{"formula": "Hg7ZnTe8", "sg": "Amm2", "case": "Al substituting for Hg (site 2 of 4), 1 in 14", "xc": "optB88-vdW", "calculated energy gap between occupied and unoccupied states [eV]": 0.000}
{"formula": "trigonal HgZn5S3Te3", "sg": "P3m1", "xc": "r²SCAN", "calculated energy gap between occupied and unoccupied states [eV]": 0.000}
{"formula": "tetragonal Ag6SiSO8", "sg": "I41/amd", "xc": "PBEsol", "remark": "doubtful: the k-points may have missed a band edge, or a crossing of bands", "calculated energy gap between occupied and unoccupied states [eV]": 0.132}
{"formula": "rhombohedral B5N3P2", "sg": "R3m", "case": "neutral phosphorus-on-boron antisite (site 3 of 5), 40-atom cell", "xc": "HSE06", "calculated energy gap between occupied and unoccupied states [eV]": 0.000}
{"formula": "orthorhombic KBa4Bi3O", "sg": "Fmmm", "case": "yttrium at the barium position, 1 in 16", "xc": "HSE06", "remark": "doubtful: a missing or small moment may come from starting with too little spin, or none", "calculated energy gap between occupied and unoccupied states [eV]": 0.000}
{"formula": "SnGe7Se7Te", "sg": "Pmm2", "case": "neutral Sn-on-Ge antisite (site 4 of 5), 32-atom cell", "xc": "HSE06", "remark": "doubtful: the step to a band edge, which was taken from another method's bands, may not hold here", "calculated energy gap between occupied and unoccupied states [eV]": 0.044}
{"formula": "CuBS2", "sg": "I-42d", "case": "Te substituting for Cu, 1 in 8", "xc": "PBEsol", "calculated energy gap between occupied and unoccupied states [eV]": 0.000}
{"formula": "trigonal In4N3As", "sg": "P3m1", "xc": "rev-vdW-DF2", "calculated energy gap between occupied and unoccupied states [eV]": 0.000}
{"formula": "trigonal Ca3Cu2Zn2P4", "sg": "P-3m1", "case": "neutral calcium vacancy (next to 6 Cu and 6 P), 33-atom cell", "xc": "PBEsol", "calculated energy gap between occupied and unoccupied states [eV]": 0.000, "calculated largest gap near E_F [eV]": 0.299}
{"formula": "tetragonal In2GaAsSb2", "sg": "I-4m2", "case": "zinc at the indium position, 1 in 10", "xc": "BEEF-vdW", "calculated energy gap between occupied and unoccupied states [eV]": 0.000}
{"formula": "monoclinic AgCuIn2Se2Te2", "sg": "C2", "case": "bismuth at the tellurium position, 1 in 8", "xc": "PBEsol", "calculated energy gap between occupied and unoccupied states [eV]": 0.000}
{"formula": "In3N2P", "sg": "P1", "xc": "HSE06", "calculated energy gap between occupied and unoccupied states [eV]": 0.028}
{"formula": "triclinic Gd4Nb4PO15", "sg": "P1", "xc": "HSE06", "calculated energy gap between occupied and unoccupied states [eV]": 1.448, "maximum site-projected spin moment [Bohr magnetons]": 6.878}
{"formula": "wolframite-type GaTaO4", "case": "rhenium at the tantalum position, 1 in 4", "xc": "vdW-DF2", "calculated energy gap between occupied and unoccupied states [eV]": 0.349}
{"formula": "Li2TiF6", "sg": "P-31m", "case": "O substituting for F, 16.7% O", "xc": "r²SCAN", "calculated energy gap between occupied and unoccupied states [eV]": 2.026}
{"formula": "trigonal Sb3Te2S", "sg": "P-3m1", "case": "phosphorus at the antimony position (site 2 of 3), 1 in 18", "xc": "HSE06+D3(BJ)", "calculated energy gap between occupied and unoccupied states [eV]": 0.074}